Calculated properties

Task: estimate the rev-vdW-DF2 result for subsurface interstitial P under the Si-terminated C54-TiSi2(111) surface (axes a < b < c, 1.5 P atoms/nm², most stable site up to 2.15 Å deep) (remark: the clean surface is partly reconstructed; a host atom moved far off its site; metastable, as a structure with a displaced host atom lies over 1 eV lower).
Answer: largest displacement of a host atom 1.43 Å and strain energy of the host lattice 2.64 eV

Q: What does rev-vdW-DF2 give for the activated complex for oxygen diffusion into the silicon-terminated (10-12) face of TaSi2 (1.0 O atoms per nm², between the lowest-energy surface and subsurface (depth ≤ 2.15 Å) sites)?
A: The largest displacement of a host atom is 0.93 Å and the strain energy of the host lattice is 1.72 eV.

Task: estimate the rev-vdW-DF2 result for carbon interstitial in the subsurface region of Ru(10-10) (C areal density 1.4 nm⁻², energetically preferred site in the top 2.15 Å of the solid).
Answer: largest displacement of a host atom 0.91 Å and strain energy of the host lattice 1.81 eV

Task: estimate the rev-vdW-DF2 result for C_ad on the (100) face of Rh (C at 1.7 at./nm², strongest binding site).
Answer: largest displacement of a host atom 0.13 Å and strain energy of the host lattice 0.34 eV

Q: What does rev-vdW-DF2 give for subsurface interstitial N under the Si-terminated NiSi2(111) surface (2.0 N atoms/nm², most stable site 2.58 to 5.16 Å deep) (remark: a whole plane shifted sideways, so it may depend on the slab's size)?
A: The largest displacement of a host atom is 0.58 Å and the strain energy of the host lattice is 1.67 eV.

Q: What does rev-vdW-DF2 give for the transition state for N diffusion into W(110) (between the most favorable site in the first 2.15 Å below the surface and the most favorable one 2.15–4.3 Å down, 1.8 N atoms/nm²)?
A: The largest displacement of a host atom is 0.24 Å and the strain energy of the host lattice is 1.47 eV.

Q: What does rev-vdW-DF2 give for subsurface O_i in WSi2(112) (tetragonal, Si termination) (1.2 O/nm², most stable site at a depth of 2.15–4.3 Å)?
A: The largest displacement of a host atom is 0.45 Å and the strain energy of the host lattice is 1.71 eV.

Q: What does rev-vdW-DF2 give for S adsorbed on Al/Sc-terminated Al3Sc(111) (S at 1.1 at./nm², strongest binding site)?
A: The largest displacement of a host atom is 0.12 Å and the strain energy of the host lattice is 0.14 eV.

Task: estimate the rev-vdW-DF2 result for the transition state for diffusion of O into the stepped Ir(211) surface (θ_O = 9.6 nm⁻² (7 atoms/cell), least-bound adatom between its lowest on-surface minimum and its lowest subsurface minimum at depth ≤ 2.15 Å, rest of the adlayer still adsorbed) (remark: the saddle leads to a state with another adatom moved).
Answer: largest displacement of a host atom (in the cell, from all its O atoms together) 0.71 Å and strain energy of the host lattice (in the cell, from all its O atoms together) 3.51 eV

Q: What does rev-vdW-DF2 give for the transition state for F diffusion into Al(111) (between the most favorable site in the first 2.15 Å below the surface and the most favorable one 2.15–4.3 Å down, 2.0 F atoms/nm²)?
A: The largest displacement of a host atom is 0.48 Å and the strain energy of the host lattice is 1.01 eV.

Task: estimate the rev-vdW-DF2 result for subsurface O_i beneath Al/Ni-terminated NiAl(110) (weakest-bound of 7 O_ads per cell (10.0 nm⁻²) taken to its lowest-energy O_sub site ≤ 2.15 Å deep, the rest remaining O_ads).
Answer: largest displacement of a host atom (in the cell, from all its O atoms together) 1.12 Å and strain energy of the host lattice (in the cell, from all its O atoms together) 4.12 eV

Task: estimate the rev-vdW-DF2 result for H_ad on the (111) face of Pt (adsorbate density 14.8 H nm⁻² (7/cell), lowest-energy position of the weakest-bound atom, remaining adsorbates on the surface).
Answer: largest displacement of a host atom (in the cell, from all its H atoms together) 0.09 Å and strain energy of the host lattice (in the cell, from all its H atoms together) 0.08 eV

Q: What does rev-vdW-DF2 give for interstitial H in the subsurface of Si-terminated CoSi2(111) (2.0 H/nm², most stable site at a depth of 2.58–5.16 Å)?
A: The largest displacement of a host atom is 0.20 Å and the strain energy of the host lattice is 0.19 eV.

Task: estimate the rev-vdW-DF2 result for subsurface H_i beneath Ni/Si-terminated NiSi(111) (axes b < a < c, 1.3 H atoms/nm², most stable site 2.15 to 4.3 Å deep).
Answer: largest displacement of a host atom 0.18 Å and strain energy of the host lattice 0.18 eV

Task: estimate the rev-vdW-DF2 result for the transition state for diffusion of C into the Co/Si-terminated CoSi(100) surface (1.3 C atoms/nm², between its most stable site up to 2.15 Å deep and that 2.15 to 4.3 Å deep).
Answer: largest displacement of a host atom 0.60 Å and strain energy of the host lattice 1.57 eV

Task: estimate the rev-vdW-DF2 result for oxygen interstitial in the subsurface region of Ta(110) (1.6 O/nm², most stable site at a depth of 2.15–4.3 Å).
Answer: largest displacement of a host atom 0.48 Å and strain energy of the host lattice 0.98 eV